Simulation summary

At the r2SCAN molecular dynamics level, the recoil ejection of HfCl2 from the surface of chlorine-modified reconstructed m-HfO2(001), with O replaced by 2 Cl (2.8 per 100 Å²) (kick along the outward normal to the group HfCl2 as a whole with ligands that it shared with its neighbours, which has 3 Hf-O and 2 Cl-Hf bonds to the surface and whose Hf lies 2.27 Å below the highest atom, 1.06 nm² cell at 0 K, one trajectory after a recoil of 11.56 eV, the departing fragment being the kicked atoms with any ligands that hung on them, less any that have broken away) (remark: may be off, as the trajectory didn't conserve energy well) shows a Δz of the departing fragment at 20.04 fs of 0.58 Å, a Δz of the departing fragment at 38.04 fs of 1.03 Å, a Δz of the departing fragment at 62.04 fs of 1.52 Å, a Δz of the departing fragment at 92.04 fs of 2.01 Å, a Δz of the departing fragment at 131.04 fs of 2.51 Å and a Δz of the departing fragment at 182.04 fs of 3.02 Å. According to r2SCAN molecular dynamics, the recoil ejection of Ga(OH2) from the surface of initially bare amorphous InGaZnO4, then modified (added HCl: 12.0 per nm²) (kick along the outward normal to the group Ga(OH2) as a whole, which has 4 Ga-O bonds to the surface and whose Ga lies 6.90 Å below the highest atom, 1.16 nm² cell at 0 K, one trajectory after a recoil of 20.41 eV, the departing fragment being the kicked atoms with any ligands that hung on them, less any that have broken away) (remark: may be off, as the trajectory didn't conserve energy well; a learned potential made the glass) has a Δz of the departing fragment at 78.57 fs of 3.53 Å, a Δz of the departing fragment at 95.56 fs of 4.01 Å, a Δz of the departing fragment at 122.76 fs of 4.50 Å, a Δz of the departing fragment at 147.21 fs of 5.01 Å, a Δz of the departing fragment at 165.12 fs of 5.53 Å and a Δz of the departing fragment at 180.3 fs of 6.00 Å.